Computed values

OFR2 gives zirconium magnesium silicide (ZrMgSi) (space group P-6m2) a ΔH_f of -0.2 eV/atom.
DFT-LDA gives ScTiAuGa (space group P4mm) a ΔH_f of -0.6 eV/atom.
HSE gives the Y-Au-In-Al compound YAuInAl4 (space group P4/mmm) (remark: doubtful: it includes the strain energy of another functional's geometry) a ΔH_f of -0.4 eV/atom.
r²SCAN predicts that CaFeBiHfO6 (space group R3) (remark: not the ground state) has a ΔH_f of -2.5 eV/atom.
GGA-PBEsol predicts that Zr3RhGa5 (space group P-62m) has a ΔH_f of -0.7 eV/atom.
SG4 predicts that indium gallium aluminum phosphide (InGa4AlP6) (space group P3m1) (remark: doubtful: it includes the strain energy of another functional's geometry) has a ΔH_f of -0.3 eV/atom.
RPA@r²SCAN predicts that Cu3Au-type Ni3Sn has a ΔH_f of -0.2 eV/atom. As measured, Ni3Sn (MgCd3 type, P63/mmc) has a formation enthalpy of -24.6 kcal/mol (298 K).
r²SCAN gives BaSr4Ca (space group P4/mmm) a ΔH_f of 0.0 eV/atom.
r²SCAN gives sodium zinc tin telluride (Na2ZnSnTe4) (space group I-4) a ΔH_f of -0.7 eV/atom.
vdW-DF-cx predicts that magnesium tungsten oxide (MgWO4) (space group Cmcm) has a ΔH_f of -2.6 eV/atom. In the lab, MgWO4 (P2/c) shows a formation enthalpy of -1516 kJ/mol, or -2.619 eV/atom (298 K).
HSE gives VPdS2 (space group R-3m) a ΔH_f of -0.8 eV/atom.
r²SCAN gives BaLaCoO4 (space group I4mm) a ΔH_f of -2.6 eV/atom.